DFT results

PbCl2, two-dimensional structure; DFT (PBEsol); lowest Γ-point phonon frequency excluding acoustic modes (imaginary reported as negative) 83.25 1/cm
Al5BP6 (space group Cm); PET-OMat-S (machine-learned potential); lowest Γ-point phonon frequency excluding acoustic modes (imaginary reported as negative) 114.3 1/cm
CaCdBr4 (space group P2/m); PET-OMat-S+D3(BJ) (machine-learned potential); lowest Γ-point phonon frequency excluding acoustic modes (imaginary reported as negative) 46.48 1/cm
TaCoW2 (space group F-43m); SevenNet-0 (machine-learned potential) (remark: not the ground state); lowest Γ-point phonon frequency excluding acoustic modes (imaginary reported as negative) 90.52 1/cm
Na2HfMoO6 (space group R3); PET-OMAD-S (machine-learned potential); lowest Γ-point phonon frequency excluding acoustic modes (imaginary reported as negative) 71.87 1/cm
Hf3TiS8, two-dimensional structure, in-plane strain: +2%, biaxial; MACE-MPA-0+D3(BJ) (machine-learned potential); lowest Γ-point phonon frequency excluding acoustic modes (imaginary reported as negative) 35.49 1/cm
InAlN2 (space group P3m1), +2% uniaxial strain along [0001]; DFT (PBE); lowest Γ-point phonon frequency excluding acoustic modes (imaginary reported as negative) 143.3 1/cm
Ga4Al2N5Sb (space group Pm); DFT (PBEsol); lowest Γ-point phonon frequency excluding acoustic modes (imaginary reported as negative) 72.74 1/cm
MoAl2 (space group Fm-3m); EAM (force field); lowest Γ-point phonon frequency excluding acoustic modes (imaginary reported as negative) 167.4 1/cm
alpha-Ti (space group P63/mmc), +1% biaxial strain in the (0001) plane; MEAM (force field); lowest Γ-point phonon frequency excluding acoustic modes (imaginary reported as negative) 135.1 1/cm
AuBr, two-dimensional structure, in-plane strain: +1%, biaxial; DFT (PBE); lowest Γ-point phonon frequency excluding acoustic modes (imaginary reported as negative) 30.39 1/cm
Sc3In2N5 (space group I4/mmm), ε_biax = -3% in the (001) plane; DFT (PBEsol); lowest Γ-point phonon frequency excluding acoustic modes (imaginary reported as negative) -56.34 1/cm
CsKHCl (space group P4mm), +1.2% [001] uniaxial strain; DFT (PBEsol); lowest Γ-point phonon frequency excluding acoustic modes (imaginary reported as negative) 41.11 1/cm; average high-frequency dielectric constant 2.625; static refractive index n(0) averaged over directions 1.620; refractive index difference n_e − n_o -0.045
1T-SnSe2 (space group P-3m1), -1.5% biaxial strain in the (0001) plane; DFT-LDA; lowest Γ-point phonon frequency excluding acoustic modes (imaginary reported as negative) 125.0 1/cm
Be2Ge (space group Fm-3m), ε_biax = +2.25% in the (110) plane; DFT (PBEsol); lowest Γ-point phonon frequency excluding acoustic modes (imaginary reported as negative) 331.5 1/cm
CSi2O6 (space group C222); DFT (PBE); lowest Γ-point phonon frequency excluding acoustic modes (imaginary reported as negative) -141.1 1/cm; average high-frequency dielectric constant 2.571
wurtzite GaP (space group P63mc); DFT (PBE); lowest Γ-point phonon frequency excluding acoustic modes (imaginary reported as negative) 74.75 1/cm
RbCaBr2I (space group Pmma), lattice parameters set to CsCaBr2I values; AM05; lowest Γ-point phonon frequency excluding acoustic modes (imaginary reported as negative) -29.98 1/cm
FeSe, sheet, -0.8% biaxial strain in its plane; PET-OMat-S (machine-learned potential); lowest Γ-point phonon frequency excluding acoustic modes (imaginary reported as negative) 135.3 1/cm
In2PSb (space group C222); DFT (PBEsol); lowest Γ-point phonon frequency excluding acoustic modes (imaginary reported as negative) 21.53 1/cm
InGa2Al3N6 (space group P3m1), ε_biax = -0.8% in the (10-10) plane; DFT (r2SCAN); lowest Γ-point phonon frequency excluding acoustic modes (imaginary reported as negative) 69.36 1/cm; average high-frequency dielectric constant 5.029; static refractive index n(0) averaged over directions 2.243
4H-Ge (space group P63/mmc), ε_biax = -3% in the (0001) plane; PET-OMAD-S (machine-learned potential); lowest Γ-point phonon frequency excluding acoustic modes (imaginary reported as negative) 44.13 1/cm
ZrHfO4 (space group P-4m2), (001) biaxial strain, ε_∥ = +2%, ε_⊥ = 0; DFT (PBE); lowest Γ-point phonon frequency excluding acoustic modes (imaginary reported as negative) -53.42 1/cm
WTiSe4, two-dimensional structure; optB88-vdW; lowest Γ-point phonon frequency excluding acoustic modes (imaginary reported as negative) 91.32 1/cm
Pb3Si3N8 (space group R3); SevenNet-l3i5 (machine-learned potential); lowest Γ-point phonon frequency excluding acoustic modes (imaginary reported as negative) 62.30 1/cm
Mn2Co3Ni3 (space group Pmm2); MEAM (force field); lowest Γ-point phonon frequency excluding acoustic modes (imaginary reported as negative) 148.4 1/cm
MgZnO2 (space group C2/m), +2% [010] uniaxial strain; DFT (PBEsol); lowest Γ-point phonon frequency excluding acoustic modes (imaginary reported as negative) 119.8 1/cm; average high-frequency dielectric constant 4.295; static refractive index n(0) averaged over directions 2.072
BaAlGeH (space group P3m1), -2.25% [0001] uniaxial strain; DFT (PBEsol); lowest Γ-point phonon frequency excluding acoustic modes (imaginary reported as negative) 111.5 1/cm
SiGe (space group P63mc), ε_biax = -1.5% in the (0001) plane; Tersoff (force field); lowest Γ-point phonon frequency excluding acoustic modes (imaginary reported as negative) 75.45 1/cm
SrAg2Zn2 (space group I4/mmm); PET-OMAD-S (machine-learned potential); lowest Γ-point phonon frequency excluding acoustic modes (imaginary reported as negative) 53.75 1/cm
MgZnPF (space group P-6m2); DFT (PBEsol) (remark: doubtful); lowest Γ-point phonon frequency excluding acoustic modes (imaginary reported as negative) -46.42 1/cm
Co2Mn (space group I4/mcm); PET-OMat-S (machine-learned potential); lowest Γ-point phonon frequency excluding acoustic modes (imaginary reported as negative) 50.26 1/cm